Calculations on Zn-alloyed rock-salt MgO containing 1 Zn in place of Mg per 16 formula units (fully relaxed) with PBEsol (remark: not checked against measurements) yield an energy relative to 0.937 rock-salt MgO + 0.063 wurtzite ZnO of 11.1 meV per formula unit.